Computed values

1. Ba2Au3P (space group Pmm2): DFT-r2SCAN unscreened plasma energy of free electrons 3.47 eV, least unscreened plasma energy over polarisations 2.23 eV, sunlight absorbed by an opaque piece 58 %, daylight through a 10 nm film 40 %, width of hyperbolic range 0.00 eV, mean interband ε2 from 800 to 2500 nm 12